Calculated properties

- manganese metastannate in R3c: r²SCAN+U+rVV10 total magnetic moment per atom 0.00 Bohr magnetons per atom
- barium selenite in P21/m: r2SCAN bulk elastic modulus 50 GPa
- intermetallic PdBe3(112) surface in I4/mmm: RPBE Ead of H using RPBE -0.58 eV, adsorption energy of OH calculated with the RPBE functional -1.61 eV, ΔE(*H) − ΔE(*OH) (GGA-RPBE) 1.03 eV
- TiMn2Al5 in I4/mmm, (100) surface, slab: large: r2SCAN ΔE_S* (r2SCAN) -2.53 eV
- Ta4NiGe (tantalum nickel germanide) in P4/mcc: r2SCAN V/N 16.1 A^3/atom
- hcp metallic silver(0001) surface: r2SCAN E_vac − EF 4.36 eV; vs observed: Ag (phase not stated): work function = 4.6 eV (polycrystal, Richardson value with fitted prefactor, thermionic emission)
- 2H-molybdenum(IV) selenide: r²SCAN+rVV10 barrier height for layer gliding 2.75 meV/Å^2, interlayer slip barrier (harder-to-shear interface if there are two) 2.75 meV/Å^2
- Pt7B3 (platinum boride) in P63mc: r2SCAN mass density 17.88 g cm⁻³, E_compound − E_competing phases 85 meV/atom, E_coh 6.02 eV atom⁻¹, N(EF) 0.37 per eV per atom